Task: estimate the DFT (LDA) result for Ta3WC4 (C2/c).
Answer: smallest first-neighbour distance of tantalum 2.179 Å and maximum distance from Ta to its first-shell neighbors 2.232 Å